Calculated properties

HSE03+SOC gives the (010) surface of Cs2NaVO4 [P21/m] (15.3 Å film) (remark: doubtful: it includes the strain energy of another functional's geometry) a surface energy of 0.3 J/m2.

r2SCAN+D3(BJ) gives Zr3SOSe3Te [Cm] (remark: doubtful: the cell and its end members may not have kept one structure) a mixing energy relative to Zr3S2Se3Te and Zr3O2Se3Te in the Cm structure of -2.269 meV/atom.

MS0 gives Fr2Pd3Te4 (1 1 0) [Fmmm] (thickness t = 11.9 Å) an ionisation energy of 3.3 eV.

HSE06 hybrid DFT predicts that a Zn atom occupying an In lattice site (site 1 of 3) in Au4In7Bi [P-43m] (on 1 of 14 sublattice sites) has a ΔE_sub of 0.3 eV.

rVV10 gives a freestanding sheet of Pb3CdSSe3 [Imm2] (layer count 1) a heat of formation of -0.4 eV atom⁻¹.

HSE06 hybrid DFT predicts that V2MoCr (1 1 0) [Fm-3m] (thickness t = 10.5 Å) (remark: doubtful: it includes the strain energy of another functional's geometry) has a surface energy of 3.1 J/m2.

DFT-LDA gives Mo2RhNi (1 1 0) [Pmmm] (thickness t = 6.6 Å) a DOS within ~0.2 eV of E_F of 1.175 states/eV per atom.

vdW-DF-cx gives ScIrSn [P-62m] (remark: doubtful: it includes the strain energy of another functional's geometry) a heat of formation of -0.8 eV atom⁻¹.

r2SCAN+D3(BJ)-ATM predicts that a C atom occupying a Ge lattice site in wurtzite-stannite copper zinc germanium sulfide (on 1 of 4 sublattice sites) has a theoretical largest energy gap near the Fermi level of 1.093 eV and a theoretical HOMO-LUMO gap of 1.093 eV. In experiments on undoped Cu2ZnGeS4 (orthorhombic, Pmn21), the band gap is 2.04 eV.

r2SCAN+SOC gives CaTi2Ga4 (1 0 0) [I4/mmm] (thickness t = 3.4 Å) a theoretical E_gap of 0.0 eV.

HSEsol gives Sc4AgZn [P4/mmm] a DOS within ~0.2 eV of E_F of 0.964 states/eV per atom.

r2SCAN meta-GGA predicts that the (110) surface of ZrPtPdIn [F-43m] (9.3 Å film) has a DOS within ~0.2 eV of E_F of 0.611 states/eV per atom.

HSE06 hybrid DFT predicts that Zn substituting for Ti in Ti3Pt [Pm-3n] (1 in 24) has a ΔE_sub of 0.4 eV.

optB86b-vdW gives Cr2Se3 (chromium(III) selenide) [P-31c] (remark: doubtful: the average over energy may be far from the value at the Fermi level itself, and can even change the other way) a spin polarization around the Fermi energy of 70.18 %.

r2SCAN+D3(BJ) predicts that BeCd2SeTe2 [I-4m2] has a hole effective mass m_h* harmonically averaged over directions of 0.271 m₀.

BEEF-vdW gives a neutral missing Cs atom in CsGaBr4 (cesium tetrabromogallate) [Pnma] (cell size N_atoms = 24) a theoretical largest energy gap near the Fermi level of 3.314 eV and a theoretical HOMO-LUMO gap of 0.000 eV.

B1WC predicts that Ag2CdSnS2Se2 [C2] has a theoretical largest energy gap near the Fermi level of 0.950 eV and a theoretical HOMO-LUMO gap of 0.950 eV.

HSE06 hybrid DFT predicts that Sc4CSe3 [Cmmm] has a heat of formation of -1.6 eV atom⁻¹.

N12 predicts that Mg2AgInSe4 [I-42m] has a hole effective mass m_h* harmonically averaged over directions of 0.375 m₀, a shear modulus (VRH average) of 15.58 GPa, an isotropic Young's modulus in the Voigt–Reuss–Hill (VRH) scheme of 42.13 GPa, an elastic tensor component C11 of 60.83 GPa, an elastic tensor component C12 of 42.74 GPa and an elastic tensor component C13 of 41.08 GPa.

r2SCAN meta-GGA gives Cs2RbGaF6 [Fm-3m] a unit cell dimension a of 9.155 Å. When it is measured, a = 9.129 Å (cubic Fm-3m).

DFT (PBEsol) predicts that L21 Ni2CuSb (1 1 0) (thickness t = 8.3 Å) has a surface energy of 1.1 J/m2.

HSE06 hybrid DFT predicts that HfNi6Zn [P-6m2] has a DOS within ~0.4 eV of E_F of 0.285 states/eV per atom, a spin polarization around the Fermi energy of -12.95 % and a maximum local spin moment of 0.396 μ_B.

r2SCAN meta-GGA predicts that scheelite-type yttrium tantalate has an effective mass of electrons of 1.87 m₀.

WC gives a neutral missing Pd atom in YPdGa2 [Cmcm] (32-atom supercell, referenced to the pure elements) (remark: doubtful: it includes the strain energy of another functional's geometry) a formation enthalpy of 2.6 eV.

HSE06 hybrid DFT gives SrGaSi [P-6m2] (remark: doubtful: it includes the strain energy of another functional's geometry) a heat of formation of -0.5 eV atom⁻¹.

HSE06 hybrid DFT gives Sc2ZnAl3 (10-10) [P63/mmc] (thickness t = 9.2 Å) an electron work function of 3.6 eV.

RS-DDH gives neutral interstitial vanadium in Mn2VPO7 [Cm] (cell size N_atoms = 33) (remark: doubtful: the run may have ended in a false, metastable or unconverged electronic or spin state) a theoretical largest energy gap near the Fermi level of 2.622 eV, a theoretical HOMO-LUMO gap of 2.622 eV and a total magnetic moment per cell of 33 μ_B.

PET-OMAD-S+D3(BJ) (machine-learned potential) predicts that CoAsO4 [C2/m] has a lowest zone-centre optic mode frequency (negative when imaginary) of 217.9 cm⁻¹.

HSE03 predicts that chalcopyrite InGaSb2 has a theoretical E_gap of 0.3 eV. When Ga0.5In0.5Sb (alloy, F-43m) is measured, the band gap is 0.43 eV.

r2SCAN meta-GGA predicts that MnCoNi6 [C2/m] has a DOS within ~0.4 eV of E_F of 0.842 states/eV per atom, a spin polarization around the Fermi energy of -63.53 % and a maximum local spin moment of 3.607 μ_B.

r2SCAN meta-GGA predicts that La2AgSi [P21/m] has a volume per atom of 28 Å³/atom.

DFT (PBEsol) gives Rb2HOCl (0 1 0) [P21/m] (thickness t = 4.4 Å) an electron affinity χ of 1.3 eV.